DFT results

According to PBEsol on HSE06 geometries, Ga on Si's site next to interstitial Fe in diamond cubic Si [Fd-3m] (charge 0, spin 3/2, about C3v symmetry, nucleus: Si with 4 Si at 2.34 to 2.39 Å and 1 Fe at 2.45 Å, 2.45 Å from the atom with the most spin, mean of 3 alike) (remark: the isotropic part lacks core polarization) has a ²⁹Si isotropic hyperfine coupling constant of 2.10 MHz and a ²⁹Si dipolar hyperfine coupling T (A∥ = a_iso + 2T) of 1.56 MHz.